transition-state theory on HSE06-D3(BJ)//r2SCAN+rVV10 run on bare amorphous HfO2, reaction [C2H6N]* + Ru(tmm)(CO)3 → [C2H6N]Ru(tmm)(CO)2* + CO (Ru(tmm)(CO)3 = tricarbonyl(trimethylenemethane)ruthenium) at a full inhibitor layer of (dimethylamino)trimethylsilane (bound by SiMe3(NMe2) → SiC3H9* + C2H6N*; 0.8 per nm²), 1.19 nm² cell, gas at 10 Pa (remark: not checked against measurements; an unconfirmed saddle; one patch of a glass that a learned potential made; with estimated vibrations) finished: lg(r_net / s⁻¹) per site, competing pathways excluded, T = 150 °C = -16.0, lg(r_net / s⁻¹) per site, competing pathways excluded, T = 250 °C = -13.1, lg(r_net / s⁻¹) per site, competing pathways excluded, T = 350 °C = -11.1